Simulation summary

Q: What does HSE06 hybrid DFT give for GaBN₂ (P4̄m2)?
A: The volume is 8.3 Å³/atom.